According to r²SCAN, Hf1 Rh2 Ti1 (P4/mmm, no. 123) has a calculated band-gap energy (incl. SOC) of 0.00 eV.
At the r²SCAN level, Au1 Ca2 Ni2 (Immm, no. 71) shows an occupation n_3d per Ni atom of 9.1, a nickel 3d band centre (filled states only, Fermi level at zero) of -1.44 eV, an occupation n_5d per Au atom of 9.8 and a gold 5d band centre (filled states only, Fermi level at zero) of -5.04 eV.
At the r²SCAN level, Ni1 Pt1 Zr4 (I422, no. 97) shows an absorption cross section per unit volume of a small sphere in water from 400 to 700 nm of 15 μm²/μm³ and an absorption cross section per unit volume of a small sphere in water from 700 to 1350 nm of 4.0 μm²/μm³.
According to r²SCAN, YScS2 (R-3m) has an orbital-resolved DOS at EF for Y 4d (eV⁻¹ per Y atom) of 0.67, an orbital-resolved DOS at EF for Sc 3d (eV⁻¹ per Sc atom) of 0.98 and an orbital-resolved DOS at EF for S 3p (eV⁻¹ per S atom) of 0.072.
At the r²SCAN level, Ba1 In5 Rh1 (P4/mmm, no. 123) shows an E_f of -0.42 eV per atom.
At the r2SCAN+rVV10 shifted to the HSE06 gap level, Na1 O2 Se1 (P2/c, no. 13) shows a long-wavelength refractive index of 2.07, an ion-clamped dielectric constant of 4.28, an index of refraction n for 589 nm light of 2.32, a static electronic birefringence of 0.640, a Δn(589 nm) of 1.150 and an absorption threshold for vertical transitions at α = 1 μm⁻¹ of 2.69 eV.
According to r2SCAN+rVV10, Al2 S1 Se2 (C2/m, no. 12) has a calculated Eg^dir of 2.45 eV.
According to r²SCAN, defect pyrochlore lead metastannate has a magnitude of the O quadrupole coupling constant of 3.69 MHz and a highest O NQR frequency of 1.10 MHz.